Calculated properties

crystal  space group  method  average nearest-neighbor distance at the 10-coordinate K site [Å]
Hg2PdK2Cl8  C2/m  HSE06  3.514